Simulation summary

1. BaSr8In12Se15 [P31m]: r2SCAN+rVV10 crystallographic density Dx 5.30 g/cm3, E_compound − E_competing phases 56 meV atom⁻¹, crystal binding energy relative to isolated atoms 3.86 eV atom⁻¹
2. Ba4La12Ni16Sb3Sn29 [Cmm2]: r2SCAN crystallographic density Dx 7.47 g/cm3, E_compound − E_competing phases 31 meV atom⁻¹, crystal binding energy relative to isolated atoms 4.29 eV atom⁻¹, Fermi-level density of states 0.45 per eV per atom
3. Al2MgO4 [I41/amd]: r2SCAN crystallographic density Dx 3.64 g/cm3, E_compound − E_competing phases 88 meV atom⁻¹, crystal binding energy relative to isolated atoms 6.06 eV atom⁻¹; vs observed: Al2MgO4 (Fd-3m): cohesive energy 6.101 eV per atom; Al2MgO4 (spinel, Fd-3m): density 3.58 g/cm³ (transparent ceramic)
4. AlTaO4 [C2/m]: r2SCAN+rVV10 crystallographic density Dx 6.44 g/cm3, E_compound − E_competing phases 28 meV atom⁻¹, crystal binding energy relative to isolated atoms 7.15 eV atom⁻¹; vs observed: AlTaO4 (alumotantite, Pbcn): density 7.47 g/cm³
5. F2SSr2 [P-3m1]: r2SCAN+rVV10 crystallographic density Dx 3.99 g/cm3, E_compound − E_competing phases 18 meV atom⁻¹, crystal binding energy relative to isolated atoms 5.30 eV atom⁻¹
6. Sn2SbTe [R-3m]: r2SCAN+rVV10 crystallographic density Dx 6.54 g/cm3, E_compound − E_competing phases 41 meV atom⁻¹, crystal binding energy relative to isolated atoms 3.17 eV atom⁻¹, Fermi-level density of states 0.41 per eV per atom
7. La16Ni8O33 [P-4]: r2SCAN+U crystallographic density Dx 6.99 g/cm3, E_compound − E_competing phases 15 meV atom⁻¹, Fermi-level density of states 0.04 per eV per atom
8. RbAsSeS5 [Pmn21], no spin: r2SCAN+rVV10 crystallographic density Dx 2.93 g/cm3, crystal binding energy relative to isolated atoms 3.09 eV atom⁻¹
9. AsGe10Mg16N31Si6 [P1]: r2SCAN crystallographic density Dx 4.02 g/cm3, E_compound − E_competing phases 53 meV atom⁻¹, crystal binding energy relative to isolated atoms 4.74 eV atom⁻¹
10. LaNi2 [P63/mmc]: r2SCAN crystallographic density Dx 8.65 g/cm3, E_compound − E_competing phases 46 meV atom⁻¹, crystal binding energy relative to isolated atoms 4.64 eV atom⁻¹, Fermi-level density of states 0.62 per eV per atom
11. O4SrTe [Pbcn]: r2SCAN+rVV10 crystallographic density Dx 5.08 g/cm3, E_compound − E_competing phases -91 meV atom⁻¹, crystal binding energy relative to isolated atoms 4.65 eV atom⁻¹
12. In2N7Sc7 [I4/mmm]: PBEsol crystallographic density Dx 5.10 g/cm3, E_compound − E_competing phases 74 meV atom⁻¹, Fermi-level density of states 0.12 per eV per atom
13. Au9Cs2Mg [Pmm2]: PBEsol crystallographic density Dx 12.80 g/cm3, E_compound − E_competing phases 104 meV atom⁻¹, Fermi-level density of states 0.34 per eV per atom
14. C4HfWZr2 [P63/mmc]: r2SCAN crystallographic density Dx 10.20 g/cm3, crystal binding energy relative to isolated atoms 7.82 eV atom⁻¹, Fermi-level density of states 0.058 per eV per atom
15. OPt [P42/mmc]: r2SCAN crystallographic density Dx 13.60 g/cm3, E_compound − E_competing phases 103 meV atom⁻¹, crystal binding energy relative to isolated atoms 4.63 eV atom⁻¹; vs observed: density 14.1 g/cm³ (tetragonal, 298 K)
16. LiPd2ScTe2 [P-4m2]: r2SCAN+rVV10 crystallographic density Dx 6.89 g/cm3, E_compound − E_competing phases 20 meV atom⁻¹, crystal binding energy relative to isolated atoms 4.27 eV atom⁻¹
17. Sc4Hf2Ta4SnC8 [P2/m]: r2SCAN crystallographic density Dx 9.11 g/cm3, E_compound − E_competing phases 73 meV atom⁻¹, crystal binding energy relative to isolated atoms 7.38 eV atom⁻¹, Fermi-level density of states 0.32 per eV per atom
18. HgO2Pt [P63/mmc]: r2SCAN+rVV10 crystallographic density Dx 11.22 g/cm3, E_compound − E_competing phases 146 meV atom⁻¹, crystal binding energy relative to isolated atoms 3.56 eV atom⁻¹, Fermi-level density of states 0.31 per eV per atom
19. BeSe4Zn3 [I-42m]: r2SCAN+rVV10 crystallographic density Dx 5.16 g/cm3, E_compound − E_competing phases 9 meV atom⁻¹, crystal binding energy relative to isolated atoms 3.32 eV atom⁻¹
20. Li29Mg2O(CN2)15(NH2) [Cm]: r2SCAN crystallographic density Dx 1.55 g/cm3, E_compound − E_competing phases 35 meV atom⁻¹, crystal binding energy relative to isolated atoms 4.77 eV atom⁻¹
21. W2OsGa [P4/nmm]: r2SCAN crystallographic density Dx 17.38 g/cm3, E_compound − E_competing phases 143 meV atom⁻¹, crystal binding energy relative to isolated atoms 6.69 eV atom⁻¹, Fermi-level density of states 0.76 per eV per atom
22. Sb15IF48 [Cm]: optB86b-vdW crystallographic density Dx 4.56 g/cm3, E_compound − E_competing phases 36 meV atom⁻¹
23. BaPdS2 [Cmcm]: r2SCAN+rVV10 crystallographic density Dx 5.05 g/cm3, E_compound − E_competing phases 17 meV atom⁻¹, crystal binding energy relative to isolated atoms 4.63 eV atom⁻¹
24. InMg7MoSb16Sn7 [P1]: r2SCAN+rVV10 crystallographic density Dx 4.80 g/cm3, E_compound − E_competing phases 102 meV atom⁻¹, crystal binding energy relative to isolated atoms 2.92 eV atom⁻¹, Fermi-level density of states 0.08 per eV per atom
25. In2AlN3 [Cmc21]: r2SCAN crystallographic density Dx 6.08 g/cm3, E_compound − E_competing phases 12 meV atom⁻¹, crystal binding energy relative to isolated atoms 4.39 eV atom⁻¹
26. F12LiMg4Pd [P21212]: PBEsol crystallographic density Dx 3.57 g/cm3, E_compound − E_competing phases 30 meV atom⁻¹
27. Ca2HfN2 [R-3m]: r2SCAN+rVV10 crystallographic density Dx 5.65 g/cm3, E_compound − E_competing phases 88 meV atom⁻¹, crystal binding energy relative to isolated atoms 5.57 eV atom⁻¹, Fermi-level density of states 0.31 per eV per atom
28. AlCu16Hg7LaSi7Te32 [P-42m]: HSEsol crystallographic density Dx 6.39 g/cm3, E_compound − E_competing phases 50 meV atom⁻¹
29. zinc-blende AlP [F-43m]: r2SCAN crystallographic density Dx 2.34 g/cm3, E_compound − E_competing phases -587 meV atom⁻¹, crystal binding energy relative to isolated atoms 4.23 eV atom⁻¹; vs observed: density 2.38 g/cm³ (298 K), cohesive energy 198 kcal/mol (zincblende)
30. Co2OTi3V [Fd-3m]: PBEsol crystallographic density Dx 6.54 g/cm3, E_compound − E_competing phases -47 meV atom⁻¹, Fermi-level density of states 1.29 per eV per atom
31. AlNaNi2O6 [P2/m]: r2SCAN+U+rVV10 crystallographic density Dx 3.96 g/cm3, E_compound − E_competing phases 64 meV atom⁻¹
32. Hf4Sn2C3 [P-3m1], no spin: r2SCAN crystallographic density Dx 11.37 g/cm3, crystal binding energy relative to isolated atoms 6.90 eV atom⁻¹, Fermi-level density of states 0.224 per eV per atom